First-principles data

compound, symmetry, case, method, remark, result
single gas-phase pair of neutral He and Mo atoms, -, "lowest electronic state found, positive when Mo carries the partial positive charge", scalar-relativistic r2SCAN, -, net electric dipole at a pair distance of 0.3 Å 0.50 D; net electric dipole at a pair distance of 0.35 Å 0.60 D; net electric dipole at a pair distance of 0.4 Å 0.71 D; net electric dipole at a pair distance of 0.45 Å 0.61 D; net electric dipole at a pair distance of 0.5 Å 0.72 D; net electric dipole at a pair distance of 0.6 Å 0.93 D
1L-SnS (SnS-type), -, "at +4% strain along the armchair axis with the other axis held, in a form with no polar shift, on the polar form's lattice", r2SCAN+rVV10, not checked against measurements, relative energy (polar phase set to zero) 244.81 meV per 4-atom cell
gallium arsenide (GaAs), F-43m, "ordered alloy with aluminum at a site fraction x = 1/4 on the gallium sublattice, charge-neutral Ga3AlAs4 cell with P-43m symmetry, sheared on the (111) plane in the [11-2] direction, remaining stresses relaxed to zero", DFT (r2SCAN), -, true shear stress at a shear strain of 1.4% 0.51 GPa; true shear stress at a shear strain of 3.5% 1.25 GPa; true shear stress at a shear strain of 7% 2.39 GPa; true shear stress at a shear strain of 10.5% 3.36 GPa; true shear stress at a shear strain of 14% 4.19 GPa; true shear stress at a shear strain of 17.5% 4.87 GPa
AlP, F-43m, "Lomer edge dislocation, Burgers vector 1/2⟨110⟩, line along ⟨110⟩, glide plane (001), core structure: 5/7 ring, dipole array with cores 19 Å apart", DFT (r2SCAN), the same calculation in HSE06 missed its lab check; the crystal between the cell's cores is strongly sheared, "topmost filled level over both cores, measured from the top of the bulk valence band, at a bulk gap of 1.92 eV 0.90 eV; lowest empty electronic level of the two cores, referenced to the bulk E_v (E_g,bulk = 1.92 eV) 1.68 eV"